1. Li2TlPO4 (No. 121): MACE-MPA-0 (machine-learned potential) (remark: without LO-TO splitting) maximum zone-center phonon frequency (no LO-TO splitting) 918 cm⁻¹
2. ordered Ta0.5Nb0.5Mo3 (No. 123), +2% biaxial strain in the (100) plane: PET-MAD-S 1.6 (machine-learned potential) (remark: without LO-TO splitting) maximum zone-center phonon frequency (no LO-TO splitting) 226 cm⁻¹
3. purple plague (AuAl2): SOGGA (remark: without LO-TO splitting) maximum zone-center phonon frequency (no LO-TO splitting) 272 cm⁻¹
4. YNiP (No. 194): PET-OMat-S (machine-learned potential) (remark: without LO-TO splitting) maximum zone-center phonon frequency (no LO-TO splitting) 344 cm⁻¹
5. TiSnTe4 (No. 82): DFT-PBEsol (remark: without LO-TO splitting) maximum zone-center phonon frequency (no LO-TO splitting) 286 cm⁻¹
6. Cs2Na3LiF6 (No. 5): DFT-PBEsol (remark: without LO-TO splitting) maximum zone-center phonon frequency (no LO-TO splitting) 386 cm⁻¹
7. NaAuS (No. 63): PET-OMat-S (machine-learned potential) (remark: without LO-TO splitting) maximum zone-center phonon frequency (no LO-TO splitting) 352 cm⁻¹
8. ScTiFe4 (No. 216): PET-OMat-S (machine-learned potential) (remark: without LO-TO splitting) maximum zone-center phonon frequency (no LO-TO splitting) 369 cm⁻¹
9. CsScCdCl6 (P312): PET-MAD-S 1.6 (machine-learned potential) (remark: without LO-TO splitting) maximum zone-center phonon frequency (no LO-TO splitting) 309 cm⁻¹
10. Lu2AsBi (R-3m): DFT-PBEsol (remark: without LO-TO splitting) maximum zone-center phonon frequency (no LO-TO splitting) 171 cm⁻¹
11. Zr3Ga (No. 223): DFT-r2SCAN (remark: without LO-TO splitting) maximum zone-center phonon frequency (no LO-TO splitting) 251 cm⁻¹
12. Ba2V3O9 (P21), +1% biaxial strain in the (001) plane: DFT-PBEsol (remark: without LO-TO splitting) maximum zone-center phonon frequency (no LO-TO splitting) 909 cm⁻¹
13. MgLaCu2 (No. 225): DFT-r2SCAN (remark: without LO-TO splitting) maximum zone-center phonon frequency (no LO-TO splitting) 202 cm⁻¹
14. LiScSn2O6 (No. 146), +1.2% uniaxial strain along [0001]: PET-OMat-S (machine-learned potential) (remark: without LO-TO splitting) maximum zone-center phonon frequency (no LO-TO splitting) 641 cm⁻¹
15. NaCuAsO4 (No. 82): DFT-PBEsol (remark: without LO-TO splitting) maximum zone-center phonon frequency (no LO-TO splitting) 765 cm⁻¹
16. Be2Zn3Se4Te (No. 160), -3% biaxial strain in the (11-20) plane: SevenNet-0+D3(BJ) (machine-learned potential) (remark: without LO-TO splitting) maximum zone-center phonon frequency (no LO-TO splitting) 539 cm⁻¹
17. ordered In0.25Ga0.75P0.75As0.25 (No. 160), on the lattice of InGa3P3Sb: PET-OMAD-S (machine-learned potential) (remark: without LO-TO splitting) maximum zone-center phonon frequency (no LO-TO splitting) 333 cm⁻¹
18. ordered In0.4Sc0.4Al0.2N (No. 160): DFT-PBEsol (remark: without LO-TO splitting) maximum zone-center phonon frequency (no LO-TO splitting) 661 cm⁻¹
19. MgCd2Sn2Te5 (I-4m2): PET-MAD-S 1.6 (machine-learned potential) (remark: without LO-TO splitting) maximum zone-center phonon frequency (no LO-TO splitting) 261 cm⁻¹
20. SrZn5 (No. 191): DFT-PBEsol (remark: without LO-TO splitting) maximum zone-center phonon frequency (no LO-TO splitting) 209 cm⁻¹
21. SrCuGe (No. 194), +1.6% biaxial strain in the (11-20) plane: BEEF-vdW (remark: without LO-TO splitting) maximum zone-center phonon frequency (no LO-TO splitting) 203 cm⁻¹
22. Ca2SF2 (No. 164): HSEsol (remark: without LO-TO splitting) maximum zone-center phonon frequency (no LO-TO splitting) 336 cm⁻¹
23. CaAuAs (No. 187): PET-MAD-S 1.6 (machine-learned potential) (remark: without LO-TO splitting) maximum zone-center phonon frequency (no LO-TO splitting) 165 cm⁻¹
24. Nb6As5P (No. 189): DFT-r2SCAN (remark: without LO-TO splitting) maximum zone-center phonon frequency (no LO-TO splitting) 338 cm⁻¹
25. tetragonal strontium hafnate (No. 140): DFT-r2SCAN (remark: without LO-TO splitting) maximum zone-center phonon frequency (no LO-TO splitting) 830 cm⁻¹
26. Ba4Cu (No. 221), on the lattice of Ba4Pt: DFT-PBEsol (remark: without LO-TO splitting) maximum zone-center phonon frequency (no LO-TO splitting) 126 cm⁻¹
27. Sn4ZnSe5 (No. 79): PET-OMAD-S (machine-learned potential) (remark: without LO-TO splitting) maximum zone-center phonon frequency (no LO-TO splitting) 150 cm⁻¹
28. NiAl (Pmmn): DFT-HSE06 (remark: without LO-TO splitting) maximum zone-center phonon frequency (no LO-TO splitting) 355 cm⁻¹
29. AgGaCl3Br (No. 1): PET-OMAD-S (machine-learned potential) (remark: without LO-TO splitting) maximum zone-center phonon frequency (no LO-TO splitting) 351 cm⁻¹
30. mercury(II) hexafluorosilicate (HgSiF6) (No. 148): DFT-PBEsol (remark: without LO-TO splitting) maximum zone-center phonon frequency (no LO-TO splitting) 673 cm⁻¹
31. CaAg2SeTe (No. 156): DFT-PBEsol (remark: without LO-TO splitting) maximum zone-center phonon frequency (no LO-TO splitting) 182 cm⁻¹
32. SrCu2Te2 (I4/mmm): rev-vdW-DF2 (remark: without LO-TO splitting) maximum zone-center phonon frequency (no LO-TO splitting) 150 cm⁻¹